Calculated properties

[TM] Ir2NiCu2Al5 (Amm2, no. 38): N(E) within ~0.4 eV of EF = 0.290 states/eV per atom
[DFT-PBEsol] ordered In0.5Ga0.5P0.5As0.5 (R3m, no. 160), neutral vacant gallium site (site 4 of 4), 48-site supercell, all Δμ = 0 relative to the elemental phases (remark: doubtful): formation enthalpy = 3.4 eV
[PBEsol+DMFT] ScPdP (P-62m, no. 189), (10-10) surface, 5.7 Å thick film: largest paramagnetic-state d-shell local moment at long times = 0.019 μ_B, largest instantaneous d-shell magnetic moment = 0.780 μ_B, quasiparticle mass renormalization = 1.006
[hybrid DFT (HSE06)] Pb3Se2Te (P-3m1): a-axis lattice constant = 4.444 angstrom, lattice parameter c = 10.89 angstrom, density = 8.091 g/cm3, mean nearest-neighbour (NN) spacing = 3.120 angstrom, min. internuclear distance = 3.096 angstrom
[SOGGA] Cs2ThI6 (P-3m1, no. 164), (10-10) surface, 7.2 Å thick film (remark: doubtful: it includes the strain energy of another functional's geometry): E_surf = 0.1 J/m^2
[DFT-PBEsol] SrAu2AgGe (Imm2, no. 44): V/N = 21 Å3/atom
[DFT-PBEsol] MnPt3O8, neutral vacant oxygen site (next to 3 Pt) in a sheet, 36-site supercell, all Δμ = 0 relative to the elemental phases (remark: not the ground state): formation enthalpy = 2.0 eV
[HSE12] Ir3Si2 (P-3m1, no. 164), (11-20) surface, 7.9 Å thick film: calculated band gap = 0.0 eV